compound & symmetry & case & method & calculated energy gap [eV] \\
\hline
SnHfSe$_2$Te$_2$ & P$\bar{3}$m1 & uniaxial strain ∥ [0001]: -3.6%, transverse dimensions constant & HSE06+D3(BJ) & 0.00 \\
CdMgTe$_2$ & R3m & -1% [0001] uniaxial strain & hybrid DFT (HSE06) & 2.18 \\